Computed values

monoclinic NiRu3 [C2/m] by DFT-LDA (remark: doubtful: it includes the strain energy of another functional's geometry) -> heat of formation 0.17 eV/atom